DFT results

chlorine-passivated Si(100)-2×1 surface with a single Cl on every dimer atom, surface Si atom (bonded to 3 Si, and to O of the adsorbate; 1.9 Å below the adsorbate-free surface's top heavy atom; one of 2 alike) beside reacted Hf(OMe)4 (turned into C4H12Cl2HfO4 (with Cl2 from the slab, on Si)), surface concentration Γ = 0.85 nm⁻²
functional: PBEsol ΔSCF on r2SCAN+rVV10 geometries
remark: its lab check passed, but had no case like this; other products may be lower
Si 2p3/2 binding energy (referenced to the vacuum level of the adsorbate-free surface, calibrated to one measured line): 105.91 eV
ΔBE(Si 2p3/2) vs. the substrate peak: 0.90 eV

Ge(GeH3)2F-H + H2O2 reaction (Ge–H oxidation, aqueous, Ge cluster model), with 3 extra water molecules treated explicitly, 1 mol L⁻¹ etchant, oxidation via a multistep mechanism
functional: LC-ωPBE-D3(BJ)/SMD//B3LYP-D4
remark: this method missed its lab check; in ωB97M-V/SMD it lies below a neighboring minimum, so is no barrier from that side
ΔG‡(TS1) relative to separated reactants (Ge–O formation + 2 H transfers, 25 °C): 64.1 kJ mol⁻¹

the gas-phase reaction La(iPr-fmd)3 → La(iPr-fmd)2 + iPr-fmd, iPr-fmd: N,N'-diisopropylformamidinato
functional: ωB97M(2)//PBE0-D3(BJ)
remark: not checked against measurements
enthalpy of bond dissociation at 298 K: 484.5 kJ mol⁻¹

zinc blende GaN co-doped with 4.17% Ca and 4.17% Si on the cation sites, zero pressure, one Ga44Ca2Si2N48 SQS
functional: r2SCAN+rVV10
effective coordination number of nitrogen: 3.8
average length of bonds to N: 1.937 Å

O-site F in amorphous In-Zn mixed oxide ([In]:[Zn] = 2:1), oxygen position formerly bound to indium at 2.09, 2.22 and 2.25 Å and zinc at 2.47 Å, Fermi level at the bottom of the conduction band, relative to half a molecule each of F2 and O2
functional: HSE06
remark: a learned potential made the glass; not checked against measurements; one site in one model; includes a lasting rearrangement of the glass
E_f (q = +1): -1.70 eV

elementary reaction Si2H6* → SiH3SiH2* + H* on the Si-terminated (111) surface of C54-phase TiSi2 at a preadsorbed Cl coverage of 10.3 nm⁻², in-plane cell area 1.36 nm²
functional: RPBE//rev-vdW-DF2
remark: the surface itself rearranges; the layer rearranges into a lower form than its reference; an adsorbed state may be short-lived; the layer rearranges into a higher form than its reference, and a lower one may exist; the layer has a lower arrangement that the search missed; the barrier may be too high, as the path starts above the reactants' lowest state; counts from the reactant's rearranged layer; the top may be too high, as its layer is in a higher form than the reactant's; may include a further rebuilding of the surface
reverse activation barrier from the separately adsorbed products: 1.91 eV

gaseous InMe3(NH3), name: amminetrimethylindium
functional: CCSD(T)//ωB97X-D3(BJ)
remark: not checked against measurements; the ion is at best metastable
negative-ion vertical detachment energy (ion made up of loosely held fragments): 1.17 eV

bare Cu(111) surface, reaction RuO4 → RuO3* + O* at a full inhibitor layer of methanethiol (bound by MeSH → CH3S* + ½ H2; 6.1 per nm²), 1.48 nm² slab cell, gas phase at 10 Pa
functional: transition-state theory on r2SCAN+rVV10
remark: not checked against measurements; with estimated vibrations
log10 of the back-reaction rate constant in s⁻¹ at 250 °C: 4.6
decadic logarithm of the reaction probability per incident molecule at 250 °C: 0.0

OH⁻-induced Si–N bond scission at the Si(OH)2-NH unit of the silicon nitride model ring Si(OH)2NH(SiH2NH)2 in water, 3 extra explicit H2O, [etchant] = 1 M, associative alternative to the lowest pathway found
functional: LC-ωPBE-D3(BJ)/SMD//B3LYP-D4
remark: this method missed its lab check; ωB97M-V's Si-N barriers are far below those from measured etch rates
Δ‡G at 25 °C (greatest increase from the reactants or any preceding local minimum): 57.5 kJ mol⁻¹

antipolar Pbca polymorph of ZrO2 co-substituted with aluminum (12.5% of metal sites) and titanium (6.25% of metal sites) and compensated by oxygen vacancies (3.12% of oxygen sites), zero pressure, one Zr26Al4Ti2O62 SQS
functional: HSE06 on r2SCAN+rVV10 geometries
remark: not checked against measurements
energy relative to the polar o-phase (Pca2_1): 29.6 meV per formula unit

gaseous MoO2Cl2⁺, doublet, cation of: dichlorodioxomolybdenum
functional: ωB97X-D3(BJ)
zero-point energy correction: 0.233 eV
lowest harmonic wavenumber ν̃_min: 133 cm^-1
highest harmonic vibrational frequency: 1071 cm^-1

gas-phase reaction GaH2(SiH3) → GaH2 + SiH3
functional: a collision-limit estimate on r2SCAN-D4//PBE0-D3(BJ)
remark: not checked against measurements
log10(k∞,max/s⁻¹) at 200 °C: -12.9
log10(k∞,max/s⁻¹) at 300 °C: -7.7
log10(k∞,max/s⁻¹) at 400 °C: -4.1

Co(c-C(CHCH3)CHCHCHCH)* → Co* + c-C(CHCH3)CHCHCHCH* on Co(0001)
functional: harmonic transition-state theory on r2SCAN+rVV10//rev-vdW-DF2
remark: the same calculation in rev-vdW-DF2 missed its lab check on barriers; its magnetic state may differ from rev-vdW-DF2's
log10 of the forward rate coefficient in s⁻¹ at 200 °C: 9.9
log10 of the forward rate coefficient in s⁻¹ at 300 °C: 10.3
log10 of the forward rate coefficient in s⁻¹ at 400 °C: 10.6
log10 k_b (s⁻¹ per site, unit coverages) at 300 °C: 10.7

Hf0.5Zr0.5O2 (polar orthorhombic Pca2₁) doped with Ba on 9.38% of the cation sublattice and charge-balanced by vacancies on 4.69% of O sites, unstressed, one Zr15Hf14Ba3O61 special quasi-random structure, single-domain, long axis labelled 1, positive 3 along the polarization relative to the fluorite parent phase
functional: PBEsol
remark: not checked against measurements; a more distorted form of the stress-free polar phase is lower
elastic stiffness coefficient c11 (Voigt notation): 300 GPa
elastic stiffness coefficient c22 (Voigt notation): 275 GPa
elastic stiffness coefficient c33 (Voigt notation): 305 GPa
elastic stiffness coefficient c23 (Voigt notation): 98 GPa
elastic stiffness coefficient c13 (Voigt notation): 123 GPa
elastic stiffness coefficient c12 (Voigt notation): 136 GPa

parallel bilayer InSe with AbbA BccB stacking, anion sites in capitals, lowest plane first, at a biaxial strain of -2%
functional: optB86b-vdW
remark: not checked against measurements; sensitive to the choice of valence shells
distance from the top atomic plane of the lower layer to the bottom atomic plane of the upper layer: 3.056 Å

reaction Al(dmap)* → Al* + dmap* on Al/Ni-terminated NiAl(110), dmap: 1-dimethylamino-2-propoxide
functional: optB88-vdW//rev-vdW-DF2
remark: the same calculation in rev-vdW-DF2 missed its lab check; DFT didn't follow the whole path
E_TS − E_IS, with the adsorbed reactant as initial state: 1.71 eV

amorphous InGaZnO4 with a low mass density of 4.75 g cm⁻³, O atom (bonded to 1 In, 1 Ga and 1 Zn; 3.68 Å from the defect) at interstitial H (charge -1; as H on metal; nearest metals Zn at 1.7 Å, In at 2.2 Å, In at 2.2 Å, Ga at 2.9 Å and In at 3.3 Å)
functional: r2SCAN
remark: not checked against measurements; a learned potential made the glass; usually not the lowest form at this charge; includes a lasting rearrangement of the glass; without the cell's charged background, about 0.2 eV higher per unit of positive charge; with the core hole its sign may differ
initial-state oxygen 1s core-electron binding energy minus its mean value in the film without defects: 0.17 eV
ΔE_B(O 1s, initial state) with respect to the same site in the defect-free cell: -0.01 eV

α-cristobalite SiO2(101) surface with 4.9 single silanol groups per nm², O atom (in C3H9O3Si; bonded to 2 O) of the adsorbed product of the step O-SiMe3* + O3 → O-SiMe2(OOOMe)* (earlier: SiMe3(NMe2) binds at O-H and loses NMe2 as HNMe2), surface concentration Γ = 0.61 nm⁻²
functional: r2SCAN ΔSCF on r2SCAN+rVV10 geometries
remark: not checked against measurements; the product may have lower forms
initial-state part of the O 1s shift (relative to O bonded to 2 O in gaseous O3): -3.99 eV

SiHI* → SiH* + I* on the Si-terminated tetragonal WSi2(112) surface
functional: harmonic transition-state theory on RPBE//rev-vdW-DF2
remark: no saddle was found on the path
log10 of the forward rate coefficient in s⁻¹ at 200 °C: 12.0
log10 of the forward rate coefficient in s⁻¹ at 300 °C: 12.3
log10 of the forward rate coefficient in s⁻¹ at 400 °C: 12.5
log10 k_b (s⁻¹ per site, unit coverages) at 300 °C: 9.3

amorphous 3:1:1 indium-gallium-zinc oxide, O atom (bonded to 3 In and 1 Ga; 2.70 Å from the defect) at an O vacancy holding one H (charge +1; as H on metal; the missing O was bonded to 3 In; nearest metals In at 2.0 Å, In at 2.1 Å, In at 2.2 Å, In at 3.2 Å and Ga at 3.6 Å)
functional: HSE06 on r2SCAN geometries
remark: such values missed their lab check; a learned potential made the glass
oxygen-17 quadrupolar coupling C_Q: 1.85 MHz

Langmuir–Hinshelwood step MoO2Br2* + Si* → MoO2Br* + SiBr* on the (110) surface of Mo precovered with 10.7 Si per nm², in-plane cell area 1.12 nm²
functional: harmonic transition-state theory on RPBE//rev-vdW-DF2
remark: an adsorbed state may be short-lived; the surface itself rearranges; only an estimate, as no saddle converged; may be too fast, as any rise to the separated fragments isn't counted
log10 of the forward rate constant in s⁻¹ at 200 °C, per site at unit coverages: 3.8
log10 of the forward rate constant in s⁻¹ at 300 °C, per site at unit coverages: 5.2
log10 of the forward rate constant in s⁻¹ at 400 °C, per site at unit coverages: 6.1

pristine β-Si3N4(0001), etch step CCl4(g) → CCl3 (near the surface, with no covalent bond to it) + Cl (on 1 Si), where the CCl3 is held as a cation (CCl4 breaking its C-Cl bond), simulation cell of 1.50 nm²
functional: HSE06-D3(BJ)//r2SCAN+rVV10
remark: not checked against measurements; its electronic state is in doubt; the surface is metastable, as it has a lower form
reaction energy from separated reactants to product: -0.78 eV

amorphous 2:1:2 indium-gallium-zinc oxide, Ga atom (bonded to 5 O at 1.87 to 2.04 Å), pristine structure from quench run 2
functional: HSE06 on r2SCAN geometries
remark: such values missed their lab check; a learned potential made the glass
⁷¹Ga quadrupolar coupling constant C_Q: 13.5 MHz

gas-phase reaction Hf(MeCp)2(CH3)2 + Si(O)(OSiH3)2 → Hf(OSi(CH3)(OSiH3)2)(MeCp)2(CH3), second reactant: a molecular model of a silanone, which is an Si=O; surface modeled: silica
functional: ωB97X-D3(BJ)
Hf Hirshfeld charge (product): 0.58 e
net atomic charge on the product's reaction-site Si from Hirshfeld population analysis: 0.53 e